Task: estimate the DD-PBE0 on HSE06 geometries result for In on Hf's site next to Ta on Hf's site in monoclinic HfO2 in P21/c (charge +1, spin 1/2, about C1 symmetry, nucleus: Hf with 7 O at 2.04 to 2.23 Å, 2.23 Å from the atom with the most spin).
Answer: net spin on the atom (in its Voronoi cell) -0.012 electrons

Q: What does r2SCAN on HSE06 geometries give for a boron-on-silicon substitution adjacent to a chlorine-on-carbon substitution in 4H-silicon carbide in P6₃mc (4H polytype, charge +1, spin 1/2, on the hexagonal site of C and the quasi-cubic site of Si, about C1 symmetry, nucleus: C with 4 Si at 1.88 to 1.90 Å, 4.4 Å from the atom with the most spin)?
A: The net spin on the atom (in its Voronoi cell) is 0.016 electrons.